[HSE06 + SOC] Ba2Zn2Sb2O (space group P63/mmc): a-axis Seebeck coefficient αa (undoped, T = 600 K) = -29 μV/K
[r²SCAN + SOC] FeSn (space group C2/m): upper bound on (BH)_max = 129 kJ/m³
[HSE06 + SOC] Sr6GaN5 (space group P63/mcm): a-axis electrical conductivity per relaxation time σ/τ of the undoped material at 600 K = 8.4e-05 ×10¹⁸ per Ω m s, intrinsic σ/τ along c at 600 K = 9.8e-05 ×10¹⁸ per Ω m s
[r²SCAN+rVV10] KAu2AsS4 (space group I222): principal EFG component Vzz at the Au site = -46.4 ×10²¹ V/m², asymmetry parameter η of the Au EFG tensor = 0.18